Calculated properties

Cu<sub>4</sub>Ga<sub>4</sub>Hf<sub>3</sub> [Immm] by r2SCAN meta-GGA => L* (CIELAB colour) 76, CIELAB a* -1, b* value 3, CIELAB chroma 3
As<sub>2</sub>MnSr<sub>2</sub> [Ibam] by r2SCAN+rVV10 => abs(C<sub>Q</sub>) for Mn 7.82 MHz, Mn NQR frequency ν<sub>NQR</sub> (highest line) 2.22 MHz, main component V<sub>zz</sub> of the EFG tensor at As -1.63 ×10²¹ V/m², quadrupole asymmetry parameter for arsenic 0.63, abs(C<sub>Q</sub>) for As 12.2 MHz, As NQR frequency ν<sub>NQR</sub> (highest line) 6.51 MHz